transition-state theory on optB88-vdW//r2SCAN+rVV10 predicts that the reaction [C2H3O2]* + Ru(chd)(CO)3 → [C2H3O2]Ru(chd)(CO)2* + CO (Ru(chd)(CO)3 = tricarbonyl(1,3-cyclohexadiene)ruthenium) at a full inhibitor layer of acetic acid (bound by AcOH + OH* → C2H3O2* + H2O; 3.4 per nm²), less one molecule per cell, on amorphous SiO2 with 4.1 OH per nm² (1.45 nm² cell, gas at 10 Pa) (remark: not checked against measurements; from a constrained structure, not a true saddle; one patch of a glass that a learned potential made; the slab has a lower form; with estimated vibrations) has a log10 of the forward rate constant from the adsorbed state (s⁻¹) at 250 °C of -2.2.
transition-state theory on optB88-vdW//r2SCAN+rVV10 predicts that the reaction RuO4 → RuO4* (in which the surface's Si-N bond parts) at a full inhibitor layer of acetic acid (bound by AcOH + NH2* → C2H3O2* + NH3; 4.3 per nm²), less one molecule per cell, on amorphous Si3N4 with 4.3 NH2 and 4.3 NH per nm² (1.16 nm² cell, gas at 10 Pa) (remark: not checked against measurements; an upper limit; from a constrained structure, not a true saddle; its edge-sharing tetrahedra may be unusually reactive; one patch of a glass that a learned potential made; other bonds change too; the slab has a lower form; the true top may be higher; with estimated vibrations) has a log10 of the forward rate constant from the adsorbed state (s⁻¹) at 250 °C of -5.8.